First-principles data

Crystal & Space group & System & Method & Volume [Å^3/atom] \\
\hline
Ti2ZrSnO8 & I-4 & +2.4% axial strain in the [001] direction & rigid-ion Morse (force field) & 11.3 \\
1T-hafnium(IV) selenide & P-3m1 & -1% axial strain in the [11-20] direction & PBE+D3(BJ) & 24.0 \\